First-principles data

crystal & symmetry & system & method & remark & result \\
\hline
wurtzite MgTe & - & -3% equibiaxial strain in (0001) & GGA-PBE & - & energy relative to the unstrained cell 12.29 meV/atom; mean in-plane stress, positive in tension -1.926 GPa \\
LaBi$_{2}$O$_{4}$Cl & P4/mmm & - & PBEsol+D3(BJ) & - & lowest optical phonon at the zone centre (negative if imaginary) 54.70 cm⁻¹ \\
HfTiN$_{2}$ & P3m1 & - & GGA-PBE & - & density of states within about 0.4 eV of the Fermi level 0.347 states/eV per atom \\
TiMoRe2 & Fm-3m & - & GGA-PBE & - & density of states within about 0.2 eV of the Fermi level 0.398 states/eV per atom; mean Fermi velocity 4.083 10⁵ m/s \\
PtCuAl3 & P3m1 & - & GGA-PBEsol & - & volume 15.3 Å³ per atom \\
InAlP$_{2}$ & P3m1 & +3% strain along [1$\bar{1}$00], no Poisson relaxation & GGA-PBEsol & - & mean distance to the nearest neighbour 2.443 Å; shortest distance from In to its first shell of neighbours 2.517 Å; longest distance from In to its first shell of neighbours 2.563 Å \\
YPtGa$_{3}$ & I$\bar{4}$m2 & - & WC & - & formation energy -0.73 eV per atom \\
Sb$_{2}$Te$_{3}$ & - & 2D slab & HSE06@PBE & - & ionization energy 5.19 eV \\
Sc$_{2}$GaAlO$_{6}$ & P$\bar{6}$m2 & external pressure of 16 GPa & DFT-LDA & - & electron effective mass 0.63 electron masses \\
HgCdSe$_{2}$ & P3m1 & - & GGA-PBE & without LO-TO splitting & highest zone-center phonon 176 cm⁻¹ \\
MoS$_{2}$ & - & 2D slab, +1.2% in-plane biaxial strain & DFT-LDA & - & energy relative to the unstrained cell 4.578 meV/atom; mean in-plane stress, positive in tension 2.112 N/m \\
Na$_{9}$Sn$_{4}$ & Cmcm & +3% shear deformation between [010] and [001] & GGA-PBE & - & calculated band gap 0.00 eV \\
Li$_{5}$AgCl$_{6}$ & P$\bar{3}$m1 & - & r²SCAN & - & hole mass (harmonic mean over directions) 3.617 m_e \\
Ge$_{3}$Si$_{5}$ & Cm & +1.5% uniaxial strain parallel to [100] & PET-OMat-S (machine-learned potential) & - & lowest optical phonon at the zone centre (negative if imaginary) 79.14 cm⁻¹ \\
Pt$_{4}$PdNi$_{3}$Si$_{8}$ & Pm & -2.4% equibiaxial strain in (001) & GGA-PBE & - & density of states within about 0.4 eV of the Fermi level 0.277 states/eV per atom \\
Hf$_{2}$ZrTiS$_{8}$ & P2/m & +4.5% uniaxial strain parallel to [010] & PET-OMat-S+D3(BJ) (machine-learned potential) & - & volume 21.3 Å³ per atom \\